Computed values

Ti3Fe2Zn (P4/mmm), at 2.5 GPa by DFT-PBEsol => volume 13.0 Å³/atom
VInSbF6 (P3, No. 143), biaxial ε∥ = -1%, (0001) plane by DFT (r2SCAN) => largest spin moment on one atom 2.358 μB
KNa2ZnH5 (Immm, No. 71), biaxial ε∥ = -1%, (001) plane by DFT (r2SCAN) => volume 12.7 Å³/atom
Nb4RuAlC2 (P-6m2, No. 187) by r2SCAN+SOC => density of states within about 0.2 eV of the Fermi level 0.456 states/eV per atom
Pb2GeSi7 (Imm2) by DFT-PBEsol => energy of formation 0.24 eV/atom
AgTlS (P4/nmm, No. 129) by vdW-DF2 => elastic constant C13 24.06 GPa, elastic constant C33 27.01 GPa, elastic constant C44 1.00 GPa, Poisson's ratio (Hill average) 0.431
monoclinic diarsenic triselenide, -1% axial strain in the [001] direction by MACE-MPA-0+D3(BJ) (machine-learned potential) (remark: doubtful: it relaxed to a cell whose proportions differ from the given one's by over 8%; without LO-TO splitting) => top optical phonon 254 cm-1
Mg6Ti2NbPb3 (C2/m, No. 12) by DFT (r2SCAN) => density of states within about 0.4 eV of the Fermi level 0.609 states/eV per atom